Computed values

Within r2SCAN, the point defect Kᵢ (q = 0) in monoclinic Rb₂KYF₆ (supercell size: 40 atoms, reference: pure elements) (remark: doubtful: it includes the strain energy of another functional's geometry) is found to have a defect formation energy of 2.2 eV.
The point defect Hᵢ (q = 0) in Ba₂YbBiO₆ [R3̄] (supercell size: 30 atoms, reference: pure elements) was studied in PBEsol, where its defect formation energy equals -0.7 eV.
Within PET-OMat-S (machine-learned potential), the point defect Ga(Al) (q = 0) (site 3 of 3) in GaAl₃N₄ [Cc] (supercell size: 32 atoms, reference: pure elements) is found to have a defect formation energy of 1.9 eV.
Within PET-OMat-S (machine-learned potential), the point defect V(Ga) (q = 0) in CaNi₂Ga₂ [I4/mmm] (supercell size: 25 atoms, reference: pure elements) is found to have a defect formation energy of 1.8 eV.
A neutral Ir vacancy (next to 1 Ir, 3 Mg and 8 Zn) in Mg2Ir3Zn6 [C2/m] (33-atom cell, from the pure elements) was studied in HSE06 (remark: doubtful: it includes the strain energy of another functional's geometry), where its defect formation energy equals 1.2 eV.
Within TPSS, the point defect V(Bi) (q = 0) (site 1 of 3) in MgBi₄O₈ [P1̄] (supercell size: 26 atoms, reference: pure elements) (remark: doubtful: it includes the strain energy of another functional's geometry) is found to have a defect formation energy of 5.6 eV.
The point defect V(Nb) (q = 0) (next to 7 Al, 5 Co and 4 Nb) in NbCoAl [Amm2] (supercell size: 36 atoms, reference: pure elements) was studied in PBEsol, where its defect formation energy equals 3.5 eV.
A neutral La interstitial in La2RhBi4 [P-4m2] (28-atom cell, from the pure elements) was studied in HSE06 (remark: doubtful: it includes the strain energy of another functional's geometry), where its defect formation energy equals -0.9 eV.
Within PET-OMat-S (machine-learned potential), the point defect V(Ir) (q = 0) in WMoIr₃Co₃ [P6̄m2] (supercell size: 24 atoms, reference: pure elements) is found to have a defect formation energy of 2.8 eV.
A neutral Sn vacancy (3-fold site) in Sn2Ge2STe3 [R3m] (32-atom cell, from the pure elements) was studied in r2SCAN+rVV10 (remark: doubtful), where its defect formation energy equals 0.5 eV.
The point defect V(Pd) (q = 0) (site 4 of 4) in ZrPd₉Sb₂ [P4/mmm] (supercell size: 24 atoms, reference: pure elements) was studied in r2SCAN, where its defect formation energy equals 1.5 eV.
Within PET-OMat-S (machine-learned potential), a neutral Ni-on-Cu antisite (next to 4 Al, 6 Cu and 2 Ni) in NiCu5Al2 [P4/mmm] (32-atom cell, from the pure elements) is found to have a defect formation energy of -0.3 eV.
The point defect V(Nb) (q = 0) in BaTi₂Nb₂O₆ [P4/mmm] (supercell size: 33 atoms, reference: pure elements) was studied in BEEF-vdW (remark: doubtful: it includes the strain energy of another functional's geometry), where its defect formation energy equals 2.0 eV.
Within BLYP, the point defect V(Pd) (q = 0) in SrPd₂Au₄ [I4/mmm] (supercell size: 28 atoms, reference: pure elements) (remark: doubtful: it includes the strain energy of another functional's geometry) is found to have a defect formation energy of 0.8 eV.
The point defect V(O) (q = 0) (next to 3 Mn and 1 Ni) in inverse spinel NiMn₂O₄ [Imma] (supercell size: 28 atoms, reference: pure elements) was studied in PBEsol, where its defect formation energy equals 3.8 eV.
Within PET-OMat-S (machine-learned potential), a neutral Ru-on-Al antisite (site 1 of 2) in TiRu5Al4 [P4/mmm] (40-atom cell, from the pure elements) is found to have a defect formation energy of 1.9 eV.